DFT results

compound & symmetry & theory & result \\
\hline
FeNiRuAl & F-43m & DFT-r2SCAN & average Bader charge of Fe 0.51 e; average Bader charge of Ni -0.69 e; average Bader charge of Ru -1.72 e; average Bader charge of Al 1.90 e \\
CaSnRuO$_6$ & P-31c & DFT-r2SCAN & average Bader charge of Ca 1.67 e; average Bader charge of Sn 2.55 e; average Bader charge of Ru 2.27 e; average Bader charge of O -1.08 e \\
Sr$_3$UZr$_2$N$_6$ & C2/m & DFT-r2SCAN & average Bader charge of Sr 1.35 e; average Bader charge of U 2.28 e; average Bader charge of Zr 2.24 e; average Bader charge of N -1.80 e \\
Ag$_3$AuZn$_3$ & Cmmm & DFT-r2SCAN & average Bader charge of Ag -0.09 e; average Bader charge of Au -0.77 e; average Bader charge of Zn 0.35 e \\
Hf$_2$ON$_2$ & C2/m & DFT-r2SCAN & average Bader charge of Hf 2.49 e; average Bader charge of O -1.42 e; average Bader charge of N -1.78 e \\
Ba$_2$AgBi & Fm-3m & r²SCAN+rVV10 & average Bader charge of Ba 1.23 e; average Bader charge of Ag -0.87 e; average Bader charge of Bi -1.59 e \\
γ-BaP$_2$O$_6$ & - & DFT-r2SCAN & average Bader charge of Ba 1.73 e; average Bader charge of P 3.86 e; average Bader charge of O -1.58 e \\
La$_5$Ag$_4$Zn & P4/mmm & DFT-r2SCAN & average Bader charge of La 1.28 e; average Bader charge of Ag -1.30 e; average Bader charge of Zn -1.19 e \\